Computed values

formula & symmetry & functional & mean atomic volume [Å3/atom] \\
\hline
SrCa3O4 & Pm-3m, cubic & DFT (r2SCAN) & 14.7 \\